Calculated properties

- zirconium platinum antimonide (Zr6PtSb2) [P-62m, no. 189], +1.2% biaxial strain in the (11-20) plane: SevenNet-l3i5 (machine-learned potential) (remark: without LO-TO splitting) highest Γ-point phonon frequency 205 cm^-1
- B2PN [Amm2, no. 38]: SevenNet-0 (machine-learned potential) (remark: doubtful: it includes the strain energy of another functional's geometry) alloy formation enthalpy from the Fmm2 parent compounds BN and BP 390.8 meV/atom